As2 Be1 K4 (R-3m) by PBEsol, with HSE06's band energies => n-type weighted mobility μn(md*/m0)^(3/2) 14 cm2/V·s, electron mobility along the c axis of a tetragonal, trigonal or hexagonal crystal 86 cm2/V·s
Ge3 Pt7 Sr2 Zr1 (I-4m2) by r2SCAN meta-GGA => E_f -0.9 eV per atom
SrCaMn(PO4)2 (P-1) by r2SCAN+U => V/N 13 Å³/atom
Zn4TeS3 (P-43m) by a calculation of effective masses (r2SCAN on HSE06's structure, without spin-orbit coupling) => conduction-band density of states effective mass 0.20 m₀, m*_DOS,h 2.04 m₀, mean hole effective mass mh* 0.73 m₀, minimum interband spacing to the next-higher band over near-edge electron states 1.68 eV, smallest principal value of the conduction-band effective mass tensor 0.20 m₀, maximum directional electron effective mass 0.20 m₀
ordered AgGa0.5Al0.5S2 (I-4) by PBEsol, with the gap widened to HSE06's => ε∞ (scissor-corrected to the HSE06 gap) 5.5, ε_static (Eg widened to the HSE06 value) 8.4
Hf7 O16 Si1 (P1) by PBE0 => computed SOC-corrected band gap 6.85 eV, density ρ 9.44 g/cm3, energy relative to competing phases 98 meV/atom
Zr2Pd2Au (Cmcm) by r2SCAN meta-GGA => modulus of rigidity 50 GPa, Young's modulus of elasticity 134 GPa
ordered ZnSnAs0.5P1.5 (C2) by r2SCANh => computed electronic band gap 1.5 eV
Tc1 Zr4 (I4/m) by r2SCAN meta-GGA => total magnetic moment per atom 0.0 μ_B/atom
Hf3 N2 O3 (Cmcm) by r2SCAN meta-GGA => lattice thermal conductivity along the most conductive direction at 300 K (BTE, r2SCAN) 17.56 W/m-K
η-Mo6Fe6C by r2SCAN meta-GGA => V/N 13 Å³/atom
Li1 Sn1 (Fd-3m), (331) surface plane by r2SCAN+rVV10 => WF 3.7 eV